formula	symmetry	functional	result
Li3 S8 Sc3 Zr1	R-3m, rhombohedral	r2SCAN	electron mass (in the ab plane) 0.66 m_e; electron mass (along c) 1.1 m_e
N1 O1 Sb1 Th2	I-4m2, tetragonal	r2SCAN	electron mass (in the ab plane) 0.53 m_e; electron mass (along c) 1.4 m_e
Cr5 In1 Se8	C2/m, monoclinic	r2SCAN	electron mass (along b) 0.83 m_e; electron mass (at 8° from [101]) 0.94 m_e; electron mass (at 20° from c) 3.5 m_e
Bi2 Hf1 O6 Sr1	R3, rhombohedral	r2SCAN	electron mass (in the ab plane) 1.2 m_e; electron mass (along c) 0.74 m_e